DFT results

Q: What does r²SCAN with HSE06 band edges give for the bismuth vacancy (V_Bi) in Sr2Bi2O2S3 in C2/m, no. 12 (remark: further charges may be stable)?
A: The transition level above valence band (+3/+1) is 0.39 eV, the transition level below conduction band (+3/+1) is 1.69 eV, the transition level above valence band (+1/-2) is 0.80 eV, the transition level below conduction band (+1/-2) is 1.28 eV, the transition level above valence band (-2/-3) is 0.94 eV and the transition level below conduction band (-2/-3) is 1.14 eV.

Q: What does r²SCAN+U give for NiV3O8 in P1, no. 1?
A: The volume is 11.4 Å³/atom.

Q: What does HSE06 give for F on S's site in Al4C2SeS in I-4?
A: The transition level above valence band (+1/0) is 2.24 eV and the transition level below conduction band (+1/0) is 0.04 eV.

Task: estimate the r²SCAN+rVV10 result for a random solid solution of MoS1.25Se0.75 in P63/mmc, no. 194.
Answer: mixing energy 2.3 meV/atom, interaction parameter 0.015 eV per shared site, density 5.65 g/cm³ and volume above Vegard's law 0.6 %